CdZn3Se4 (space group P-43m, no. 215) by r²SCAN => theoretical density 5.36 g/cc, signed distance to the hull of all other phases (positive above) 14 meV/atom, cohesive energy 2.76 eV/atom
Dy2FeGa6 (space group Fm-3m, no. 225) by r²SCAN (remark: 4f moments left out) => magnetic moment 0.2 μB/atom
hexagonal BaAl2O4(0001) with a cubic AlSb(111)B overlayer by r²SCAN+rVV10 => work of separation (WoS) 1.70 J m⁻², shortest interfacial contact distance 1.84 Å, interfacial dipole shift 1.30 eV
orthorhombic Ni3B(010) with a cubic Li(111) overlayer by r²SCAN+rVV10 => work of separation (WoS) 3.06 J m⁻², shortest interfacial contact distance 2.31 Å, contact potential difference (CPD) -1.53 eV
tetragonal Na4OI2(001)/orthorhombic SrSi6N8(100) by r²SCAN+rVV10 with HSE06 band edges => VBM of Na4OI2 relative to SrSi6N8 0.460 eV, CBM of Na4OI2 relative to SrSi6N8 -0.256 eV
Pnma Ru4Si3(010) on Pm-3m PdCu3(111) by r²SCAN+rVV10 => work of separation (WoS) 3.62 J m⁻², shortest interfacial contact distance 2.35 Å, contact potential difference (CPD) -0.0406 eV
Fm-3m Ca(110) on Cmc21 Mg2PN3(100) by r²SCAN+rVV10 with HSE06 band edges (remark: this method failed a lab check: a barrier's change between two metals on one substrate) => ΦBn 2.60 eV, ΦBp 2.55 eV
2D heterostructure SiH/MoTeS by HSE06 with r²SCAN's spin-orbit shift => calculated energy gap of MoTeS 1.49 eV, calculated energy gap of SiH 2.91 eV
orthorhombic CsPbBr3(010) with a cubic Si(100) overlayer by r²SCAN+rVV10 => work of separation (WoS) 0.904 J m⁻², shortest interfacial contact distance 2.28 Å, interfacial dipole shift -0.632 eV
cubic PtSn2(111) with a TaN(10-11) [P-62m] overlayer by r²SCAN+rVV10 => work of separation (WoS) 1.44 J m⁻², shortest interfacial contact distance 2.12 Å, contact potential difference (CPD) -0.250 eV
monoclinic Bi2Se3O10(100) with a cubic Cu(110) overlayer by r²SCAN+rVV10 (remark: this method failed a lab check: work of separation) => work of separation (WoS) 0.987 J m⁻²
cubic CoSi(111) with a monoclinic MoTe2(001) overlayer by r²SCAN+rVV10 => work of separation (WoS) 1.80 J m⁻², shortest interfacial contact distance 2.35 Å, contact potential difference (CPD) -0.0718 eV
orthorhombic SrCaSn(100) with a monoclinic TaSe3(001) overlayer by r²SCAN+rVV10 (remark: this method failed a lab check: work of separation) => work of separation (WoS) 1.16 J m⁻²
tetragonal SmSF(001) with a cubic MgAu(110) overlayer by r²SCAN+rVV10 (remark: this method failed a lab check: work of separation) => work of separation (WoS) 0.687 J m⁻²
tetragonal Ag2BaGeS4(001) with an orthorhombic Ca2Sn(100) overlayer by r²SCAN+rVV10 => work of separation (WoS) 1.02 J m⁻², shortest interfacial contact distance 2.66 Å, interfacial dipole shift -1.13 eV
cubic TaN(100) with a tetragonal Ti5Si4(001) overlayer by r²SCAN+rVV10 => work of separation (WoS) 2.99 J m⁻², shortest interfacial contact distance 1.96 Å, contact potential difference (CPD) 0.537 eV
Ia-3 Lu2O3(110) on Fm-3m HfO2(110) by r²SCAN+rVV10 => work of separation (WoS) 3.53 J m⁻², shortest interfacial contact distance 2.06 Å, interfacial dipole shift -0.814 eV
orthorhombic Ag3AsS4(010) with a rhombohedral TlErS2(0001) overlayer by r²SCAN+rVV10 => work of separation (WoS) 0.362 J m⁻², shortest interfacial contact distance 2.94 Å, interfacial dipole shift -0.844 eV
Ru(0001) on an Y2SiO5(−111) (X2 oxyorthosilicate structure) substrate by r²SCAN+rVV10 (remark: this method failed a lab check: a work of adhesion's change between two substrates) => interfacial cleavage energy 1.30 J m⁻², interfacial work of adhesion (bounded above by 2γ of the metal) 1.30 J m⁻², contact angle θ 127 deg
a-Al0.9P0.1O1.6/GaN insulator-semiconductor interface by dielectric-dependent PBE0 (remark: a learned potential made the glass) => calculated Eg (insulator) 7.58 eV
tetragonal Ta2Se(001) with a tetragonal Ti5Se4(110) overlayer by r²SCAN+rVV10 => work of separation (WoS) 0.669 J m⁻², shortest interfacial contact distance 2.70 Å, contact potential difference (CPD) -0.217 eV
rhombohedral LiNbO3(11-20) with a TiO2(100) [P42/mnm] overlayer by r²SCAN+rVV10 => work of separation (WoS) 2.29 J m⁻², shortest interfacial contact distance 1.82 Å, interfacial dipole shift 0.313 eV
cubic ZnGa2O4(111)/trigonal Cs2PtC2(10-10) by r²SCAN+rVV10 with HSE06 band edges => VBM of ZnGa2O4 relative to Cs2PtC2 -1.92 eV, CBM of ZnGa2O4 relative to Cs2PtC2 0.981 eV
Mo on a BAs(001) substrate by r²SCAN with HSE06 band edges (remark: this method failed a lab check: a barrier's change between two contacts on one III–V crystal; this method failed a lab check: a barrier's change between two nitrides or other such compounds on Si or Ge) => ΦBn 1.26 eV, ΦBp 0.501 eV
cubic PdSb2(110) with a monoclinic NbAs2(10-1) overlayer by r²SCAN+rVV10 => work of separation (WoS) 1.46 J m⁻², shortest interfacial contact distance 2.52 Å, contact potential difference (CPD) 0.297 eV
Ag(111) on a LiAlO2(100) (γ-LiAlO2 structure) substrate by r²SCAN+rVV10 (remark: this method failed a lab check: a work of adhesion's change between two substrates) => contact angle θ 126 deg
Hg dissolved in Ni at 450 K by r²SCAN => free energy of grain boundary segregation -0.830 eV, most negative segregation energy -1.20 eV, solute misfit volume 9.51 Å^3
P213 ZrOS(110) on I-42d CuAlSe2(110) by r²SCAN+rVV10 with HSE06 band edges => VBM of ZrOS relative to CuAlSe2 -1.65 eV, CBM of ZrOS relative to CuAlSe2 -0.475 eV
cubic LiH(100) with a cubic LiF(100) overlayer by r²SCAN+rVV10 => work of separation (WoS) 0.898 J m⁻², shortest interfacial contact distance 2.00 Å, interfacial dipole shift -0.846 eV
rhombohedral Al2O3(01-12) with a monoclinic Zn3Mo2O9(10-2) overlayer, fit 2 by r²SCAN+rVV10 => work of separation (WoS) 1.16 J m⁻², shortest interfacial contact distance 1.85 Å, interfacial dipole shift 0.163 eV
zinc molybdate (space group P-1, no. 2) by r²SCAN => magnetic moment 0.0 μB/atom
P-4m2 CdZnTe2(112) [zincblende (110)] on Pna21 LiB3O5(100) by r²SCAN+rVV10 => work of separation (WoS) 0.211 J m⁻², shortest interfacial contact distance 1.97 Å, interfacial dipole shift 0.859 eV